Compound, Space group, Case, Theory, Remark, Result
gaseous AlMe2(vinyl), -, name: dimethyl(vinyl)aluminium, PBE0-D3(BJ)//ωB97X-D3(BJ), not checked against measurements, vertical ionization energy 9.50 eV; adiabatic ionization energy 8.68 eV
adsorbed F atom (F_ad) on free-standing monolayer 1T-HfS2, -, -, rev-vdW-DF2, "a shallow level, mostly set by the cell's size; depends on the cell's size; one charge is never the lowest in HSE06 (negative U); such values missed their lab check", transition level above valence band (0/-1) 0.22 eV; transition level below conduction band (0/-1) 1.00 eV; transition level relative to the vacuum level (0/-1) -6.30 eV
"amorphous multicomponent oxide with In, Ga and Zn cations in a mole ratio of 2:1:1", -, "In atom (neighbours O at 1.99, 2.06, 2.10 and 2.24 Å; nearest metal Ga at 3.15 Å; 2.25 Å from the defect) at an O vacancy (charge +1; the missing O was bonded to 1 In, 1 Ga and 1 Zn; nearest metals Ga at 1.8 Å, In at 2.3 Å, Zn at 2.6 Å, Ga at 3.4 Å and Zn at 3.5 Å)", LAK on r2SCAN geometries, a learned potential made the glass; it may ionize in a larger cell; this form is never the stable one in HSE06, net s spin on the atom (in its PAW sphere) 0.014 electrons; net p spin on the atom (in its PAW sphere) 0.013 electrons; net d spin on the atom (in its PAW sphere) 0.007 electrons
amorphous Si3N4 with 4.3 NH2 and 4.3 NH per nm², -, "O atom (in C6O6W; bonded to C; 5.4 Å above the adsorbate-free surface's top heavy atom) of reacted W(CO)6 (inserted into a surface Si-N bond), coverage 0.86 per nm²", r2SCAN+rVV10, "one small patch, and a learned potential made the glass; the surface is metastable, as it has a lower form; other products may be lower", bond length O-C 1.15 Å
underdense amorphous InGaZnO4 of density 5.24 g/cm³, -, "O atom (bonded to 1 In and 2 Ga at 1.86 to 2.23 Å), pristine structure from quench run 3", r2SCAN with semicore states, such values missed their lab check; a learned potential made the glass, quadrupole coupling C_Q of ¹⁷O 5.75 MHz
bulk Co, P63/mmc, etch reaction Co(s) + 3 PF3(g) → Co(PF3)3(g), rev-vdW-DF2//r2SCAN+rVV10, only r2SCAN+rVV10 has a lab check's verdict, overall reaction energy per atom removed 0.60 eV
"H atom transfer from adsorbed CH2NH2 to the Si-terminated NiSi2(111) surface, leaving CH2NH*", -, -, RPBE//rev-vdW-DF2, not checked against measurements, reaction energy (each species adsorbed separately) 0.28 eV
"single Mn atom on free-standing monolayer 1H-MoSe2 with a V_MoSe3 vacancy complex (one Mo and three neighbouring Se, cut from the upper face)", -, -, r2SCAN+rVV10, this method missed its lab check, "binding energy (at its deepest site, against the free atom, positive if bound) 4.26 eV; energy relative to bulk Mn (at its deepest site) -0.80 eV; energy relative to an adatom on the pristine sheet (at its deepest site) -3.37 eV"
bulk InP (F-43m) in which 3.7% of the indium sites are occupied by silicon (impurity density 7.3×10²⁰ cm⁻³), -, "neutral dopants in a periodic supercell, lattice constants fixed at the undoped r2SCAN+rVV10 values, without SOC", HSE06 on r2SCAN geometries, not checked against measurements, number of free electrons per dopant 1; calculated band gap of the undoped host 1.401 eV
oxygen vacancy near the a-HfO2/a-InGa3Zn2O8 interface, -, "interface 1, depth 2.5 Å into a-InGa3Zn2O8, CN(Ga) = 2, CN(In) = 1", r²SCAN, one site in one model; includes a wider rearrangement of the stack; not converged with the cell's size; a lower structure may be missing; the same calculation in HSE06 missed its lab check, effective correlation energy U (charge +1) -0.83 eV
CHOH adsorbed on the Al/Ni-terminated NiAl(110) surface, -, -, optB88-vdW//rev-vdW-DF2, the same calculation in rev-vdW-DF2 missed its lab check, "formation energy (against CH4(g), H2O(g) and H2(g)) 1.85 eV"
gas-phase dissociation P(OEt)2 → P(OEt) + OEt, -, -, ωB97M-V//ωB97X-D3(BJ), not checked against measurements; a structure keeps a stray imaginary mode, bond dissociation energy at 0 K 3.59 eV
C2H4(a) → CH2CH(a) + H(a) step on the C49-TiSi2(021) slab terminated by Si (bulk cell with a < c < b), -, -, RPBE//rev-vdW-DF2, not checked against measurements, reaction energy (each species adsorbed separately) 0.07 eV
gas-phase reaction Ir(acac)(cod) → Ir(cod) + acac, -, "acac: acetylacetonato, cod: 1,5-cyclooctadiene", PBE0-D3(BJ), not checked against measurements, bond dissociation enthalpy at 298 K 482.2 kJ/mol; reaction entropy at 298 K and 1 bar 229 J/(mol K)
0.25 ML O(fcc)/Ir(111)-(2×2), -, "surface Ir atom (bonded to 9 Ir, and to Si of the adsorbate; 1.2 Å below the adsorbate-free surface's top heavy atom) beside reacted SiH2Cl2 (split into ClHSi (on Ir and O), OH (with O from the slab, with no bond to the surface) and Cl (on Ir)), areal coverage of 0.98 per square nanometer", r2SCAN on r2SCAN+rVV10 geometries, other products may be lower, "Bader charge of Ir (ground state) -0.57 e; Bader charge of Ir (with the core hole, counting its charge) -0.69 e"
O vacancy in amorphous In–Ga–Zn–O with a cation ratio In:Ga:Zn of 2:1:3, -, site-averaged, r²SCAN, "a learned potential made the glass; not checked against measurements; the RPA puts such levels lower in energy; leaves out sites that trap nothing, so probably too deep for the whole film; some of its traps are shallow in r2SCAN, and may ionise in a larger cell", "transition level below conduction band (+2/0) -0.46 eV; transition level below conduction band (+2/0, after any downhill hop at each charge) -0.70 eV; transition level below conduction band (+2/0, with both charges kept at one site) -0.24 eV"
InAl7N8, Cm, "Ru incorporated on the In sublattice, ordered alloy", DD-RSH-CAM, less sure for a partly filled d or f shell, transition level above valence band (0/-1) 3.58 eV; transition level below conduction band (0/-1) 1.65 eV; transition level above valence band (-1/-2) 4.91 eV; transition level below conduction band (-1/-2) 0.32 eV
"amorphous multicomponent oxide with In, Ga and Zn cations in a mole ratio of 2:3:1", -, "O atom (neighbours Ga at 1.85 Å (which has 5 O), Zn at 2.11 Å (4 O), In at 2.14 Å (4 O), Zn at 2.16 Å (4 O); 3.32 Å from the defect) at an O vacancy (charge +1; the missing O was bonded to 1 In, 1 Ga and 1 Zn; nearest metals In at 1.9 Å, Zn at 2.3 Å, Ga at 2.6 Å, In at 3.0 Å and In at 3.2 Å)", HSE06 on r2SCAN geometries, not checked against measurements; a learned potential made the glass; this form is never the stable one in HSE06, isotropic ¹⁷O hyperfine coupling -34.7 MHz; principal ¹⁷O hyperfine value (smallest in size) -25.4 MHz; principal ¹⁷O hyperfine value (middle in size) -25.6 MHz; principal ¹⁷O hyperfine value (largest in size) -53.1 MHz
"AlN(10-10), with one NH2 on each top Al and one H on each top N", -, "reaction N-H* + HfCl4 → N-HfCl3* + HCl (first ligand exchange), 0.93 nm² cell", transition-state theory on RPBE//r2SCAN+rVV10, r2SCAN+rVV10 missed its lab check on barriers; other bonds change too; the products lie above the transition state, "log10 of the rate constant of crossing the barrier in s⁻¹ (from the adsorbed state, 100 °C) 2.2; log10 of the rate constant of crossing the barrier in s⁻¹ (from the adsorbed state, 200 °C) 4.3; log10 of the rate constant of crossing the barrier in s⁻¹ (from the adsorbed state, 300 °C) 5.7; log10 of the rate constant of crossing the barrier in s⁻¹ (from the adsorbed state, 400 °C) 6.7"
intermediate in the aqueous cleavage of the Si-O bond of Si(CH3)(OH)2-OSiH3 (a cluster model of a low-k organosilicate) by OH⁻, -, "3 further explicit waters, etchant at 1 mol/L, associative path; at this point: adduct", B3LYP-D4/C-PCM, -, Si-O distance (bond to the leaving group) 1.799 Å
"a single Mo adatom at a close-packed step, with Zn in every second site of its edge, of Mo(110)", -, -, transition-state theory on RPBE with r2SCAN+rVV10's prefactor, "the same calculation in r2SCAN+rVV10 missed its lab check on barriers; the adatom is metastable, as it's lower once it enters or rearranges the surface; the added element's arrangement is assumed", rate per path of descending the step by a hop (25 °C) 5.4e-22 s⁻¹; rate per path of descending the step by a hop (100 °C) 3.8e-15 s⁻¹; rate per path of descending the step by a hop (250 °C) 2.5e-07 s⁻¹; rate per path of descending the step by a hop (400 °C) 0.0053 s⁻¹
clean (0001) surface of ruthenium, -, "methoxytrimethylsilane adsorbed, slab cell with a surface area of 1.01 nm²", r2SCAN+rVV10, -, "change in the cell's dipole moment on adsorption (positive if its positive end points outward) 0.79 e Å; change in work function on adsorption -1.43 eV; zero-point correction to the adsorption energy -0.02 eV; harmonic entropy of adsorption (250 °C, 1 bar) -188 J/(mol K)"
silicon (Si), -, "substitutional Se dopant neighboring the H interstitial, total magnetization (μB): 0 for q = +1, 1 for q = 0", DD-r2SCAN, depends on the cell's size, mass-weighted displacement ΔQ between the charge states (+1/0) 0.72 amu^½ Å; largest displacement of an atom between the charge states (+1/0) 0.05 Å
gas-phase reaction [AlMe2Cl]2 → 2 AlMe2Cl, -, -, CCSD(T)//PBE0-D3(BJ), -, dissociation enthalpy at 298 K 127.2 kJ/mol
gas-phase reaction Al(CH3CH(CH3)O)(CH3)2 + Si(NH2)4 → Al(CH3)2(NH2) + Si(NH2)3(OCH(CH3)2), -, second reactant: a molecular model of an amino group; surface modeled: silicon nitride, transition-state theory with Eckart tunneling on ωB97M-V//ωB97X-D3(BJ), "not checked against measurements; the pair has a much lower bound form, so the molecule may stay on the site instead; overstated, as the saddle lies below the reactants", "log10 of the reaction probability per collision (100 °C, high-pressure limit) -0.4; log10 of the reaction probability per collision (200 °C, high-pressure limit) -1.8; log10 of the reaction probability per collision (300 °C, high-pressure limit) -2.8; log10 of the reaction probability per collision (400 °C, high-pressure limit) -3.5"
reaction Ni(dmap)* → Ni* + dmap* on Ni(111), -, dmap: 1-dimethylamino-2-propoxide, RPBE//rev-vdW-DF2, this method puts whole depositions too far uphill, reaction energy (each species adsorbed separately) 0.78 eV
hexagonal La2O3, P-3m1, "vacancy of O, on the O site with 6 La neighbours at a mean 2.73 Å, net spin 0 μB at charge 0 and 1 μB at charge -1", r²SCAN, one charge is never the lowest (negative U); one charge would lose its carrier to a band; from an extrapolated curve; such values missed their lab check, "relaxation energy (charge -1, from the geometry of charge 0) 0.75 eV; Huang Rhys factor (charge -1, from the geometry of charge 0) 23"
"NH3/fluorinated rutile-SnO2(110) (F_t 4.7 nm⁻², F_br 4.7 nm⁻²)", -, "intact molecule, surface coverage 0.78 nm^-2", r2SCAN+rVV10, -, net Bader charge on the adsorbate 0.23 e; vacuum level shift on adsorption -0.87 eV
a free-standing (101) film of 8 cation layers cut from polar orthorhombic (Pca21) HfO2, -, "polar axis c, with 1 × (O added as a peroxide) on each face per 36 Å² cell", HSE06 on r2SCAN+rVV10 geometries, not checked against measurements; it may have no barrier to the lower form; only metastable; the k-mesh can miss a band edge, "electron affinity (from the bulk band edge, polarization's positive face) 1.54 eV; electron affinity (from the bulk band edge, polarization's negative face) 3.83 eV"
amorphous SiO2 with 4.1 OH per 100 Å² of surface, -, "reaction O-H* + MoO2Cl2 → O-MoO2Cl* + HCl at a full inhibitor layer of acetic acid (bound by AcOH + OH* → C2H3O2* + H2O; 3.4 per nm²), less one molecule per cell,, slab cell with a surface area of 1.45 nm²", r2SCAN+rVV10, an unconfirmed saddle; one patch of a glass that a learned potential made; the slab has a lower form, reacting H-Cl distance at the transition state 1.48 Å; reacting Mo-O distance at the transition state 2.04 Å; reacting O-H distance at the transition state 1.28 Å; reacting Mo-Cl distance at the transition state 2.85 Å
In-Zn-O in the amorphous phase (In:Zn at. ratio 1:3), -, "O atom (bonded to 1 In and 2 Zn; to 1 In and 4 Zn without the defect; 3.76 Å from the defect) at interstitial H (charge +1; as a hydroxyl; nearest metals Zn at 2.3 Å, Zn at 2.4 Å, Zn at 2.4 Å, Zn at 2.6 Å and Zn at 2.6 Å)", r²SCAN, "not checked against measurements; a learned potential made the glass; without the cell's charged background, about 0.2 eV higher per unit of positive charge; with the core hole its sign may differ", initial-state O 1s binding-energy shift (relative to its element's mean in the defect-free film) 0.12 eV; initial-state O 1s binding-energy shift (relative to the same atom without the defect) 0.16 eV
"Rh/Rh(111), single adatom at an A-type step with alternating Rh and Sb edge atoms", -, -, transition-state theory on r2SCAN+rVV10 with PBEsol's prefactor, "this method missed its lab check on barriers; the adatom is metastable, as it's lower once it enters or rearranges the surface; the slab's magnetism may be an artefact; the added element's arrangement is assumed", rate per path of hopping along the step's foot (25 °C) 92 s⁻¹; rate per path of hopping along the step's foot (100 °C) 13000 s⁻¹; rate per path of hopping along the step's foot (250 °C) 3.5e+06 s⁻¹; rate per path of hopping along the step's foot (400 °C) 8e+07 s⁻¹